Computed values

With binary-encounter-Bethe (BEB) theory on G0W0 levels//ωB97X-D3(BJ), we obtain for gaseous Sc(OH)3 (name: trihydroxoscandium) (remark: not checked against measurements) a Maxwellian electron-impact ionization rate coefficient at Te = 2 eV of 2e-16 m³/s, a Maxwellian electron-impact ionization rate coefficient at Te = 3 eV of 1.8e-15 m³/s, a Maxwellian electron-impact ionization rate coefficient at Te = 5 eV of 1.3e-14 m³/s and a Maxwellian electron-impact ionization rate coefficient at Te = 10 eV of 6.6e-14 m³/s.

Calculations on gaseous Ru(NH2)(hfac)(CO)2 (name: amidodicarbonyl(hexafluoroacetylacetonato)ruthenium) with binary-encounter-Bethe (BEB) theory on Hartree-Fock orbitals with an ωB97M-V threshold (remark: not checked against measurements) yield a Maxwellian electron-impact ionization rate coefficient at Te = 2 eV of 3.6e-16 m³/s, a Maxwellian electron-impact ionization rate coefficient at Te = 3 eV of 2.8e-15 m³/s, a Maxwellian electron-impact ionization rate coefficient at Te = 5 eV of 2e-14 m³/s and a Maxwellian electron-impact ionization rate coefficient at Te = 10 eV of 1.3e-13 m³/s.

With binary-encounter-Bethe (BEB) theory on G0W0 levels//ωB97X-D3(BJ), we obtain for gaseous AlF3(NCMe) (name: (acetonitrile)trifluoroaluminium) (remark: not checked against measurements) a Maxwellian electron-impact ionization rate coefficient at Te = 2 eV of 4.6e-17 m³/s, a Maxwellian electron-impact ionization rate coefficient at Te = 3 eV of 7.1e-16 m³/s, a Maxwellian electron-impact ionization rate coefficient at Te = 5 eV of 7.5e-15 m³/s and a Maxwellian electron-impact ionization rate coefficient at Te = 10 eV of 5.5e-14 m³/s.

Calculations on gaseous AlFCl (name: chlorofluoroaluminium) with binary-encounter-Bethe (BEB) theory on G0W0 levels//ωB97X-D3(BJ) (remark: not checked against measurements) yield a Maxwellian electron-impact ionization rate coefficient at Te = 2 eV of 1.8e-16 m³/s, a Maxwellian electron-impact ionization rate coefficient at Te = 3 eV of 1.5e-15 m³/s, a Maxwellian electron-impact ionization rate coefficient at Te = 5 eV of 9.8e-15 m³/s and a Maxwellian electron-impact ionization rate coefficient at Te = 10 eV of 5.1e-14 m³/s.

Calculations on gaseous ZnH(OSiMe3) (name: hydrido(trimethylsiloxo)zinc) with binary-encounter-Bethe (BEB) theory on G0W0 levels//ωB97X-D3(BJ) (remark: not checked against measurements) yield a Maxwellian electron-impact ionization rate coefficient at Te = 2 eV of 3.3e-16 m³/s, a Maxwellian electron-impact ionization rate coefficient at Te = 3 eV of 3.1e-15 m³/s, a Maxwellian electron-impact ionization rate coefficient at Te = 5 eV of 2.2e-14 m³/s and a Maxwellian electron-impact ionization rate coefficient at Te = 10 eV of 1.2e-13 m³/s.

With binary-encounter-Bethe (BEB) theory on G0W0 levels//ωB97X-D3(BJ), we obtain for gaseous Ir(O)H2 (name: dihydridooxoiridium) (remark: not checked against measurements) a Maxwellian electron-impact ionization rate coefficient at Te = 2 eV of 2.5e-16 m³/s, a Maxwellian electron-impact ionization rate coefficient at Te = 3 eV of 2e-15 m³/s, a Maxwellian electron-impact ionization rate coefficient at Te = 5 eV of 1.2e-14 m³/s and a Maxwellian electron-impact ionization rate coefficient at Te = 10 eV of 6.2e-14 m³/s.

Calculations on gaseous SiEt(NMe2)3 (name: tris(dimethylamino)(ethyl)silane) with binary-encounter-Bethe (BEB) theory on G0W0 levels//ωB97X-D3(BJ) (remark: not checked against measurements) yield a Maxwellian electron-impact ionization rate coefficient at Te = 2 eV of 1.2e-15 m³/s, a Maxwellian electron-impact ionization rate coefficient at Te = 3 eV of 8.3e-15 m³/s, a Maxwellian electron-impact ionization rate coefficient at Te = 5 eV of 5e-14 m³/s and a Maxwellian electron-impact ionization rate coefficient at Te = 10 eV of 2.5e-13 m³/s.

With binary-encounter-Bethe (BEB) theory on G0W0 levels//ωB97X-D3(BJ), we obtain for gaseous SiCl2I (name: dichloroiodosilyl radical) (remark: not checked against measurements) a Maxwellian electron-impact ionization rate coefficient at Te = 2 eV of 5.2e-16 m³/s, a Maxwellian electron-impact ionization rate coefficient at Te = 3 eV of 4.1e-15 m³/s, a Maxwellian electron-impact ionization rate coefficient at Te = 5 eV of 2.5e-14 m³/s and a Maxwellian electron-impact ionization rate coefficient at Te = 10 eV of 1.2e-13 m³/s.

With binary-encounter-Bethe (BEB) theory on G0W0 levels//ωB97X-D3(BJ), we obtain for gaseous YMeCl2 (name: dichloro(methyl)yttrium) (remark: not checked against measurements) a Maxwellian electron-impact ionization rate coefficient at Te = 2 eV of 4.2e-16 m³/s, a Maxwellian electron-impact ionization rate coefficient at Te = 3 eV of 3.6e-15 m³/s, a Maxwellian electron-impact ionization rate coefficient at Te = 5 eV of 2.3e-14 m³/s and a Maxwellian electron-impact ionization rate coefficient at Te = 10 eV of 1.1e-13 m³/s.

Calculations on gaseous Os(OH)2 (name: dihydroxoosmium) with binary-encounter-Bethe (BEB) theory on G0W0 levels//ωB97X-D3(BJ) (remark: not checked against measurements; a ground state's spin is unsure) yield a Maxwellian electron-impact ionization rate coefficient at Te = 2 eV of 5.9e-16 m³/s, a Maxwellian electron-impact ionization rate coefficient at Te = 3 eV of 3.7e-15 m³/s, a Maxwellian electron-impact ionization rate coefficient at Te = 5 eV of 1.9e-14 m³/s and a Maxwellian electron-impact ionization rate coefficient at Te = 10 eV of 8.5e-14 m³/s.

With binary-encounter-Bethe (BEB) theory on G0W0 levels//ωB97X-D3(BJ), we obtain for gaseous WOBr4 (name: tetrabromooxotungsten) (remark: not checked against measurements) a Maxwellian electron-impact ionization rate coefficient at Te = 2 eV of 6.8e-16 m³/s, a Maxwellian electron-impact ionization rate coefficient at Te = 3 eV of 5.7e-15 m³/s, a Maxwellian electron-impact ionization rate coefficient at Te = 5 eV of 3.7e-14 m³/s and a Maxwellian electron-impact ionization rate coefficient at Te = 10 eV of 1.8e-13 m³/s.

Calculations on gaseous Ru(CO)(N2) (name: carbonyl(dinitrogen)ruthenium) with binary-encounter-Bethe (BEB) theory on G0W0 levels//ωB97X-D3(BJ) (remark: not checked against measurements) yield a Maxwellian electron-impact ionization rate coefficient at Te = 2 eV of 1.2e-15 m³/s, a Maxwellian electron-impact ionization rate coefficient at Te = 3 eV of 6.1e-15 m³/s, a Maxwellian electron-impact ionization rate coefficient at Te = 5 eV of 2.7e-14 m³/s and a Maxwellian electron-impact ionization rate coefficient at Te = 10 eV of 1.1e-13 m³/s.

With binary-encounter-Bethe (BEB) theory on G0W0 levels//ωB97X-D3(BJ), we obtain for gaseous InH2Ph (name: dihydrido(phenyl)indium) (remark: not checked against measurements) a Maxwellian electron-impact ionization rate coefficient at Te = 2 eV of 7.4e-16 m³/s, a Maxwellian electron-impact ionization rate coefficient at Te = 3 eV of 5.3e-15 m³/s, a Maxwellian electron-impact ionization rate coefficient at Te = 5 eV of 3.1e-14 m³/s and a Maxwellian electron-impact ionization rate coefficient at Te = 10 eV of 1.5e-13 m³/s.

With binary-encounter-Bethe (BEB) theory on Hartree-Fock orbitals with an ωB97M-V threshold, we obtain for gaseous Co(NH2)(chd) (name: amido(1,3-cyclohexadiene)cobalt) (remark: not checked against measurements; its ionization threshold is unsure; a ground state's spin is unsure) a Maxwellian electron-impact ionization rate coefficient at Te = 2 eV of 1.4e-15 m³/s, a Maxwellian electron-impact ionization rate coefficient at Te = 3 eV of 7.3e-15 m³/s, a Maxwellian electron-impact ionization rate coefficient at Te = 5 eV of 3.4e-14 m³/s and a Maxwellian electron-impact ionization rate coefficient at Te = 10 eV of 1.5e-13 m³/s.

Calculations on gaseous Rh(allyl)(CO)2 (name: (allyl)dicarbonylrhodium) with binary-encounter-Bethe (BEB) theory on Hartree-Fock orbitals with an ωB97M-V threshold (remark: not checked against measurements) yield a Maxwellian electron-impact ionization rate coefficient at Te = 2 eV of 6e-16 m³/s, a Maxwellian electron-impact ionization rate coefficient at Te = 3 eV of 4e-15 m³/s and a Maxwellian electron-impact ionization rate coefficient at Te = 5 eV of 2.3e-14 m³/s.

With binary-encounter-Bethe (BEB) theory on G0W0 levels//ωB97X-D3(BJ), we obtain for gaseous CrS2 (name: chromium disulfide) (remark: not checked against measurements; spin-contaminated) a Maxwellian electron-impact ionization rate coefficient at Te = 2 eV of 6.1e-16 m³/s, a Maxwellian electron-impact ionization rate coefficient at Te = 3 eV of 4.3e-15 m³/s, a Maxwellian electron-impact ionization rate coefficient at Te = 5 eV of 2.3e-14 m³/s and a Maxwellian electron-impact ionization rate coefficient at Te = 10 eV of 1e-13 m³/s.

Calculations on gaseous TaBr2 (name: tantalum dibromide) with binary-encounter-Bethe (BEB) theory on Hartree-Fock orbitals with an ωB97M-V threshold (remark: not checked against measurements; a ground state's spin is unsure) yield a Maxwellian electron-impact ionization rate coefficient at Te = 2 eV of 7.3e-16 m³/s, a Maxwellian electron-impact ionization rate coefficient at Te = 3 eV of 4.8e-15 m³/s and a Maxwellian electron-impact ionization rate coefficient at Te = 5 eV of 2.6e-14 m³/s.

With binary-encounter-Bethe (BEB) theory on G0W0 levels//ωB97X-D3(BJ), we obtain for gaseous Ge(OMe)4 (name: tetramethoxygermane) (remark: not checked against measurements) a Maxwellian electron-impact ionization rate coefficient at Te = 2 eV of 3.1e-16 m³/s, a Maxwellian electron-impact ionization rate coefficient at Te = 3 eV of 3.1e-15 m³/s, a Maxwellian electron-impact ionization rate coefficient at Te = 5 eV of 2.3e-14 m³/s and a Maxwellian electron-impact ionization rate coefficient at Te = 10 eV of 1.3e-13 m³/s.

With binary-encounter-Bethe (BEB) theory on G0W0 levels//ωB97X-D3(BJ), we obtain for gaseous Cu(acac) (name: (acetylacetonato)copper) (remark: not checked against measurements) a Maxwellian electron-impact ionization rate coefficient at Te = 2 eV of 6e-16 m³/s, a Maxwellian electron-impact ionization rate coefficient at Te = 3 eV of 4.2e-15 m³/s, a Maxwellian electron-impact ionization rate coefficient at Te = 5 eV of 2.5e-14 m³/s and a Maxwellian electron-impact ionization rate coefficient at Te = 10 eV of 1.3e-13 m³/s.

Calculations on gaseous NiH(iPr-amd) (name: (N,N'-diisopropylacetamidinato)hydridonickel) with binary-encounter-Bethe (BEB) theory on G0W0 levels//ωB97X-D3(BJ) (remark: not checked against measurements) yield a Maxwellian electron-impact ionization rate coefficient at Te = 2 eV of 8.2e-16 m³/s, a Maxwellian electron-impact ionization rate coefficient at Te = 3 eV of 5.9e-15 m³/s, a Maxwellian electron-impact ionization rate coefficient at Te = 5 eV of 3.7e-14 m³/s and a Maxwellian electron-impact ionization rate coefficient at Te = 10 eV of 1.9e-13 m³/s.

Calculations on gaseous Sb(SiMe3)3 (name: tris(trimethylsilyl)antimony) with binary-encounter-Bethe (BEB) theory on G0W0 levels//ωB97X-D3(BJ) (remark: not checked against measurements) yield a Maxwellian electron-impact ionization rate coefficient at Te = 2 eV of 2.2e-15 m³/s, a Maxwellian electron-impact ionization rate coefficient at Te = 3 eV of 1.4e-14 m³/s, a Maxwellian electron-impact ionization rate coefficient at Te = 5 eV of 7.9e-14 m³/s and a Maxwellian electron-impact ionization rate coefficient at Te = 10 eV of 3.7e-13 m³/s.

Calculations on gaseous AsMe2(tBu) (name: (tert-butyl)dimethylarsine) with binary-encounter-Bethe (BEB) theory on Hartree-Fock orbitals with an ωB97M-V threshold (remark: not checked against measurements) yield a Maxwellian electron-impact ionization rate coefficient at Te = 2 eV of 7e-16 m³/s, a Maxwellian electron-impact ionization rate coefficient at Te = 3 eV of 4.8e-15 m³/s, a Maxwellian electron-impact ionization rate coefficient at Te = 5 eV of 2.9e-14 m³/s and a Maxwellian electron-impact ionization rate coefficient at Te = 10 eV of 1.4e-13 m³/s.

With binary-encounter-Bethe (BEB) theory on G0W0 levels//ωB97X-D3(BJ), we obtain for gaseous As(iPr)3 (name: triisopropylarsine) (remark: not checked against measurements) a Maxwellian electron-impact ionization rate coefficient at Te = 2 eV of 1e-15 m³/s, a Maxwellian electron-impact ionization rate coefficient at Te = 3 eV of 7.5e-15 m³/s, a Maxwellian electron-impact ionization rate coefficient at Te = 5 eV of 4.6e-14 m³/s and a Maxwellian electron-impact ionization rate coefficient at Te = 10 eV of 2.3e-13 m³/s.

With binary-encounter-Bethe (BEB) theory on G0W0 levels//ωB97X-D3(BJ), we obtain for gaseous SePhCl (name: chloro(phenyl)selenium) (remark: not checked against measurements) a Maxwellian electron-impact ionization rate coefficient at Te = 2 eV of 8.2e-16 m³/s, a Maxwellian electron-impact ionization rate coefficient at Te = 3 eV of 5.9e-15 m³/s, a Maxwellian electron-impact ionization rate coefficient at Te = 5 eV of 3.4e-14 m³/s and a Maxwellian electron-impact ionization rate coefficient at Te = 10 eV of 1.6e-13 m³/s.